Simulation summary

indium nitride, P-for-In substitution, 1 in 24 by DFT (PBEsol) -> energy of substitution -0.38 eV
MgSnIn4Se8 (space group R3m), neutral Mg-on-In antisite (4-fold site), 28-atom cell, from the pure elements by optB86b-vdW (remark: doubtful: it includes the strain energy of another functional's geometry) -> formation enthalpy -1.68 eV
(100) Cs2VF4 surface (space group I4/mmm), 10.6 Å film by HSE03 (remark: not the ground state) -> maximum atom-resolved spin moment 2.450 Bohr magnetons
GaAl3P3As (space group Cm), neutral Cu interstitial, 32-atom cell, from the pure elements by PET-OMat-S (machine-learned potential) -> formation enthalpy 1.32 eV
Sr2Ag4ZnAl3 (space group P-4m2), Ge-for-Al substitution (4-fold site), 1 in 12 by r2SCAN+D3(BJ)-ATM+SOC (remark: doubtful: it includes the strain energy of another functional's geometry) -> energy of substitution -0.24 eV
TiCoGe2 (space group P4/nmm), neutral Ge vacancy (4-fold site), 32-atom cell by vdW-DF2 -> density of states within about 0.4 eV of the Fermi energy 0.685 states/eV per atom
uranium arsenide (space group Pm-3m) by MS1 -> density of states within about 0.2 eV of the Fermi energy 2.104 states/eV per atom, ⟨vF⟩ 1.305 10⁵ m/s, spin polarization near the Fermi level 89.67 %, maximum atom-resolved spin moment 2.607 Bohr magnetons [experimental value: UAs (Fm-3m): ordered moment = 1.89 μB (for U)]
(010) Ra2AuO3 surface (space group Immm), 8.9 Å film by hybrid DFT (HSE06) -> calculated lowest direct bandgap 2.788 eV
(110) Hf2ZnIn surface (space group P4/mmm), 8.5 Å film by DFT (r2SCAN) -> work function 3.97 eV
MoSSe (space group Pnnm), free-standing 2D crystal, 1 layer by HISS+SOC -> electron affinity (EA) 3.99 eV
(100) aluminum antimonide surface (space group P4_2/mnm), 11.2 Å film by DFT (LDA) -> electron affinity (EA) 4.90 eV [experimental value: AlSb (zincblende, F-43m): electron affinity = 3.65 eV]
Ti2GaC (space group R3m), Al-for-Ga substitution, 14.3% Al by r2SCAN+D3(BJ) -> density of states within about 0.4 eV of the Fermi energy 0.374 states/eV per atom
(110) Zr2NbBi surface (space group P4/mmm), 7.8 Å film by r2SCAN+SOC -> density of states within about 0.2 eV of the Fermi energy 1.074 states/eV per atom
Zr6Ga2Al, slab cut parallel to the (10-10) plane, about 13 Å thick (on the ordered crystal's own axes), with In for the outermost Ga by DFT (PBEsol) -> work function 4.00 eV
copper zinc silicon sulfide (space group Pc) by r2SCAN0 -> calculated largest gap near EF 4.053 eV, calculated E_LUMO − E_HOMO 4.053 eV [experimental value: Cu2ZnSiS4 (orthorhombic, wurtzite-derived, Pmn21): band gap = 3.04 eV]
(100) MgAuCu2 surface (space group I4/mmm), 3.9 Å film by DFT (PBEsol) -> work function 4.04 eV
arsenic triselenide, S-for-Se substitution (3-fold site) in a sheet, 1 in 27 by DFT (r2SCAN) -> valence band maximum below the vacuum level 5.48 eV
(010) Ga3Al2N2Sb3 surface (space group Cm), 7.7 Å film by hybrid DFT (HSE06) -> calculated E_gap 1.59 eV
VAl5, slab cut parallel to the (10-10) plane, about 13 Å thick ({11-20} on the underlying hexagonal axes), with In for the outermost Al by hybrid DFT (HSE06) (remark: doubtful) -> work function 4.02 eV
(001) Mg2YNi surface (space group Cmcm), 12.3 Å film by hybrid DFT (HSE06) -> density of states within about 0.2 eV of the Fermi energy 0.404 states/eV per atom
(100) Ag2GeS2Se surface (space group Cmc2_1), 5.9 Å film by HSE12s -> valence band maximum below the vacuum level 6.42 eV
Pt3Pd4Au (space group C2/m), neutral Pt vacancy (next to 8 Pd and 4 Pt), 32-atom cell, from the pure elements by PET-OMAD-S (machine-learned potential) -> formation enthalpy 1.50 eV
CsSiTe3 (space group Cc), P-for-Si substitution (site 1 of 2), 1 in 8 by DFT (r2SCAN) -> lattice parameter along the a axis 8.522 Å, b-axis length 14.18 Å, lattice parameter c 13.60 Å, average bond length at the dopant site (4 nearest neighbors) 2.602 Å, relative change in volume per atom -0.634 %
Cd6HgSe7 (space group R3m), Mg-for-Cd substitution (site 4 of 6), 1 in 18 by hybrid DFT (HSE06) -> lattice parameter along the a axis 4.343 Å, lattice parameter c 74.39 Å, average bond length at the dopant site (4 nearest neighbors) 2.591 Å, relative change in volume per atom -0.447 %